## Ge3SiS8 (space group R-3m)
PET-OMAD-S (machine-learned potential) results
remark: without LO-TO splitting
top optical phonon: 435 cm-1

## GaAlN2 (space group Cm)
GGA-PBE results
calculated smallest direct gap: 2.738 eV

## LiAg5Pb2 (space group Pm)
GGA-PBEsol results
density: 10.64 g/cm³
mean distance to the nearest neighbour: 2.880 Å
lattice constant a: 5.246 Å
lattice constant b: 4.790 Å
lattice constant c: 5.967 Å
β of the conventional cell: 90.92 °

## Hf3VO8 (space group Pmmm)
r²SCAN results
remark: doubtful: it includes the strain energy of another functional's geometry
energy of formation: -3.4 eV/atom

## V3ZnO6 (space group Cmmm)
PBE+U results
volume: 11 Å³/atom

## MnZnO2 (space group P3m1), ε_biax = +3% in the (0001) plane, all other strains zero
GGA-PBEsol results
density of states within about 0.2 eV of the Fermi level: 0.116 states/eV per atom
spin polarisation near the Fermi level: 78.57 %
largest spin moment on one atom: 4.365 μB
energy relative to the unstrained cell: 18.28 meV/atom
mean in-plane stress, positive in tension: 7.651 GPa

## LiGaZr2O6 (space group P4/mmm)
GGA-PBE results
volume: 14 Å³/atom

## SnSi5C6 (space group P3m1)
GGA-PBE results
energy of formation: 0.0 eV/atom

## MnMoN2 (space group P-6m2), under 3 GPa
PET-OMat-S (machine-learned potential) results
volume: 9 Å³/atom

## Sn2SiGeO8 (space group Pmmm), (001) in-plane biaxial strain of -0.5%
AM05 results
volume: 11 Å³/atom

## TaNb2VC3 (space group R3m)
MACE-MPA-0 (machine-learned potential) results
volume: 12 Å³/atom

## PdCoB2 (space group I-4m2)
PET-OMat-S (machine-learned potential) results
shear modulus (Hill average): 73.66 GPa
Young's modulus (Hill average): 200.0 GPa
elastic constant C11: 342.7 GPa
elastic constant C12: 176.8 GPa
elastic constant C13: 205.6 GPa
elastic constant C33: 257.0 GPa

## Na2PbO2 (space group C2/c), lattice parameters set to Ag2PbO2 values
PBE+rVV10L results
calculated band gap: 1.6 eV

## Ti2W (space group Cmmm)
r²SCAN results
density of states within about 0.2 eV of the Fermi level: 1.501 states/eV per atom

## PtCoAl (space group P3m1)
GGA-PBE results
density of states within about 0.2 eV of the Fermi level: 0.920 states/eV per atom
mean Fermi velocity: 2.887 10⁵ m/s
spin polarisation near the Fermi level: -34.71 %
largest spin moment on one atom: 0.844 μB
Drude plasma energy (mean over directions): 4.872 eV
Drude plasma energy (in the basal plane): 5.520 eV

## Ba3Ru2O7 (space group I4/mmm)
MACE-MPA-0 (machine-learned potential) results
bulk modulus: 112 GPa

## GaAlAsSb (space group P3m1)
LDA results
energy of formation: -0.2 eV/atom

## HfW (space group Cmmm)
GGA-PBE results
remark: without LO-TO splitting
top optical phonon: 152 cm-1

## Fe5Ni (space group Cmmm), -0.75% biaxial strain in the (001) plane
EAM (force field) results
volume: 11 Å³/atom

## Fe4CoPd (space group Pm)
r²SCAN results
density of states within about 0.2 eV of the Fermi level: 0.604 states/eV per atom
spin polarisation near the Fermi level: -60.44 %
largest spin moment on one atom: 2.933 μB

## L12 Pd3Pt
GGA-PBE results
density: 13.91 g/cm³
mean distance to the nearest neighbour: 2.789 Å
lattice constant a: 3.945 Å
mean distance from the Pd site to its 12 nearest neighbours: 2.789 Å

## B2NAs (space group P-4m2)
MACE-MPA-0+D3(BJ) (machine-learned potential) results
remark: doubtful: it relaxed to a cell whose proportions differ from the given one's by over 8%
lowest optical phonon at the zone centre (negative if imaginary): 309.9 cm⁻¹

## LaY5Al2O12 (space group Cm)
GGA-PBE results
remark: doubtful: it includes the strain energy of another functional's geometry
energy of formation: -3.4 eV/atom

## TiAlI6 (space group R3), lattice parameters set to TiCrI6 values
B3LYP results
largest spin moment on one atom: 0.878 μB